Calculated properties

| compound | space group | system | method | remark | result |
|---|---|---|---|---|---|
| elemental tantalum | Im3̄m | substitutional Cu solute on the Ta site at a coherent (112) twin boundary, translated along the interface relative to the ideal geometry | r²SCAN | not checked against measurements; the reference site may not be converged | segregation energy at the site closest to the fault plane (negative = bound) -0.038 eV; E_seg at the most stable site near the fault, negative for binding -0.050 eV |
| nickel monoaluminide | Pm3̄m | iron on a nickel site at an antiphase domain boundary lying on (112), rigid-body shift (1/2)[111̄] | PBEsol on r2SCAN geometries | not checked against measurements; this method finds another magnetic state | segregation energy at the site closest to the fault plane (negative = bound) 0.171 eV |
| Pt | Fm-3m | Os on Pt's site at the top of the slip by 1/6[11-2] on (111) | r²SCAN | not checked against measurements | segregation energy at the site closest to the fault plane (negative = bound) 0.029 eV; E_seg at the most stable site near the fault, negative for binding -0.035 eV; Δγ per 1% of sites (dilute random solution estimate) -1.1 mJ/m² |
| rhenium | P6₃/mmc | (0001) intrinsic stacking fault of type I2 with an N interstitial | r²SCAN | not checked against measurements | segregation energy at the lowest-energy site in the fault (negative = bound) -0.120 eV |
| titanium | P6₃/mmc | Ir substituting for Ti at the I2 intrinsic stacking fault on (0001) | RPBE on r2SCAN geometries | not checked against measurements | segregation energy at the site closest to the fault plane (negative = bound) -0.119 eV; E_seg at the most stable site near the fault, negative for binding -0.192 eV |